First-principles data

## heavily doped SiGe (F-43m) with 3.12% substitution of Si by Cd ([Cd] = 7.3×10²⁰ cm⁻³), ordered alloy, periodic dopants in charge state q = 0, undoped lattice parameters from r2SCAN, w/o SOC
r2SCAN meta-GGA results
remark: not checked against measurements
calculated band gap of the undoped host: 0.774 eV